Computed values

* Sr3Si4 in P42/mnm, tetragonal: r²SCAN average partial charge on strontium by Bader partitioning 1.36 e, average partial charge on silicon by Bader partitioning -1.02 e
* Sc4SbN3 in P63/mmc, hexagonal: r²SCAN average partial charge on scandium by Bader partitioning 1.73 e, average partial charge on antimony by Bader partitioning -1.07 e, average partial charge on nitrogen by Bader partitioning -1.95 e
* Y6NiSe3S2 in C2/m, monoclinic: r²SCAN average partial charge on yttrium by Bader partitioning 1.71 e, average partial charge on nickel by Bader partitioning -2.48 e, average partial charge on selenium by Bader partitioning -1.52 e, average partial charge on sulfur by Bader partitioning -1.62 e
* NbV4Fe5 in P4/mmm, tetragonal: r²SCAN average partial charge on niobium by Bader partitioning 0.68 e, average partial charge on vanadium by Bader partitioning 0.80 e, average partial charge on iron by Bader partitioning -0.78 e
* NaInI2 in R3m: r2SCAN+rVV10 average partial charge on sodium by Bader partitioning 0.86 e, average partial charge on indium by Bader partitioning 0.64 e, average partial charge on iodine by Bader partitioning -0.75 e
* TaPd5Cu2 in I4/mmm, tetragonal: r²SCAN average partial charge on tantalum by Bader partitioning 1.63 e, average partial charge on palladium by Bader partitioning -0.40 e, average partial charge on copper by Bader partitioning 0.19 e
* Sc2Ta3Ge4 in P21/c: r²SCAN average partial charge on scandium by Bader partitioning 1.50 e, average partial charge on tantalum by Bader partitioning 0.78 e, average partial charge on germanium by Bader partitioning -1.34 e
* CaZr2TeO8 in Cmmm: r²SCAN average partial charge on calcium by Bader partitioning 1.61 e, average partial charge on zirconium by Bader partitioning 2.69 e, average partial charge on tellurium by Bader partitioning 3.50 e, average partial charge on oxygen by Bader partitioning -1.31 e
* Y6Zn5In in Immm, orthorhombic: r²SCAN average partial charge on yttrium by Bader partitioning 1.48 e, average partial charge on zinc by Bader partitioning -1.45 e, average partial charge on indium by Bader partitioning -1.65 e
* Na2IrCuH6 in P-3m1, trigonal: r²SCAN average partial charge on sodium by Bader partitioning 0.86 e, average partial charge on iridium by Bader partitioning -0.05 e, average partial charge on copper by Bader partitioning 0.36 e, average partial charge on hydrogen by Bader partitioning -0.34 e
* YCo2As2 in P4/nmm, tetragonal: r²SCAN average partial charge on yttrium by Bader partitioning 1.74 e, average partial charge on cobalt by Bader partitioning -0.18 e, average partial charge on arsenic by Bader partitioning -0.69 e
* Ge2SeS in Pmc21, orthorhombic: r2SCAN+rVV10 average partial charge on germanium by Bader partitioning 0.77 e, average partial charge on selenium by Bader partitioning -0.68 e, average partial charge on sulfur by Bader partitioning -0.86 e